Calculated properties

Q: What does PBEsol give for the (001) surface plane of ZrCoGe in Pnma (d_slab = 10.7 Å)?
A: The work function is 3.57 eV.